DFT results

Task: estimate the r²SCAN+rVV10 with HSE06 band edges result for a vacant O site in VScTe2O8 (space group P2_1/c) (4e site (0.24, 0.57, 0.86)).
Answer: number of unpaired electrons in the +2 charge state 0.00 and number of unpaired electrons in the +1 charge state 1

Q: What does r²SCAN with HSE06 band edges give for a substitutional Si impurity at the P site in BeP2 (space group C2/c) (4e site (0, 0.56, 0.25))?
A: The number of unpaired electrons in the 0 charge state is 1 and the number of unpaired electrons in the -1 charge state is 0.00.

Q: What does r²SCAN+rVV10 with HSE06 band edges give for a Mg interstitial in MgCa5Te6 (space group C2/m) (remark: further charges may be stable)?
A: The number of unpaired electrons in the +2 charge state is 0.00, the number of unpaired electrons in the +1 charge state is 1 and the number of unpaired electrons in the 0 charge state is 0.00.

Q: What does r²SCAN with HSE06 band edges give for N on O's site in GeSi3O8 (space group P3221) (site 6c at 0.06 0.85 0.56) (remark: further charges may be stable)?
A: The number of unpaired electrons in the 0 charge state is 1 and the number of unpaired electrons in the -1 charge state is 0.00.

Q: What does r²SCAN with HSE06 band edges give for a vacant As site in MgSiAsP (space group Cc)?
A: The number of unpaired electrons in the +3 charge state is 0.00, the number of unpaired electrons in the +2 charge state is 1, the number of unpaired electrons in the +1 charge state is 0.00, the number of unpaired electrons in the 0 charge state is 1 and the number of unpaired electrons in the -1 charge state is 0.00.

Task: estimate the r²SCAN with HSE06 band edges result for a substitutional Mg impurity at the Ga site in GaI3O9 (space group P6_3).
Answer: number of unpaired electrons in the +1 charge state 0.00, number of unpaired electrons in the 0 charge state 1 and number of unpaired electrons in the -1 charge state 0.00

Q: What does r²SCAN with HSE06 band edges give for Li in an interstitial position in monazite-type BiPO4 (space group P2_1/c) (remark: further charges may be stable)?
A: The number of unpaired electrons in the +1 charge state is 0.00 and the number of unpaired electrons in the 0 charge state is 1.

Q: What does r²SCAN+rVV10 with HSE06 band edges give for a substitutional F impurity at the O site in AuSeO3Cl (space group P-1) (Wyckoff position 2i (0.34, 0.65, 0.05)) (remark: further charges may be stable)?
A: The number of unpaired electrons in the +1 charge state is 0.00 and the number of unpaired electrons in the 0 charge state is 1.

Q: What does r²SCAN+rVV10 with HSE06 band edges give for a substitutional N impurity at the S site in ordered Hg0.5Cd0.5S (space group Pmn2_1) (crystallographic site 2a located at 0, 0.42, 0.12)?
A: The number of unpaired electrons in the +3 charge state is 2, the number of unpaired electrons in the +2 charge state is 1, the number of unpaired electrons in the +1 charge state is 0.00 and the number of unpaired electrons in the -1 charge state is 0.00.

Task: estimate the r²SCAN+rVV10 with HSE06 band edges result for Br on Se's site in Ba2P2Se6 (space group P21/c) (site 4e at 0.33 0.52 0.26).
Answer: number of unpaired electrons in the +1 charge state 0.00, number of unpaired electrons in the 0 charge state 1 and number of unpaired electrons in the -1 charge state 0.00

Q: What does r²SCAN with HSE06 band edges give for a vacant vanadium site in VAlO4 (space group P-1) (Wyckoff position 2i (0.0, 0.5, 0.76)) (remark: further charges may be stable)?
A: The number of unpaired electrons in the +1 charge state is 0.00, the number of unpaired electrons in the 0 charge state is 1, the number of unpaired electrons in the -1 charge state is 2 and the number of unpaired electrons in the -3 charge state is 0.00.

Task: estimate the r²SCAN with HSE06 band edges result for interstitial S in RbCu2VS4 (space group Ama2).
Answer: number of unpaired electrons in the +1 charge state 1, number of unpaired electrons in the 0 charge state 0.00 and number of unpaired electrons in the -1 charge state 1

Task: estimate the r²SCAN with HSE06 band edges result for a substitutional Sc impurity at the Mg site in magnesite (MgCO3).
Answer: number of unpaired electrons in the +1 charge state 0.00, number of unpaired electrons in the 0 charge state 1, number of unpaired electrons in the -1 charge state 0.00, number of unpaired electrons in the -2 charge state 1 and number of unpaired electrons in the -3 charge state 0.00

Task: estimate the r²SCAN with HSE06 band edges result for a substitutional vanadium impurity at the Sn site in Sn3Zn3Cu6Se4S8 (space group Cm) (crystallographic site 2a located at 0.67, 0, 0.84).
Answer: number of unpaired electrons in the +1 charge state 0.00, number of unpaired electrons in the 0 charge state 1 and number of unpaired electrons in the -1 charge state 2

Task: estimate the r²SCAN+rVV10 with HSE06 band edges result for a vacant N site in CuC3NH4I (space group P-1).
Answer: number of unpaired electrons in the 0 charge state 1 and number of unpaired electrons in the -1 charge state 0.00

Q: What does r²SCAN+rVV10 with HSE06 band edges give for a substitutional Sb impurity at the Te site in AlAgTe2 (space group I-42d)?
A: The number of unpaired electrons in the 0 charge state is 1 and the number of unpaired electrons in the -1 charge state is 0.00.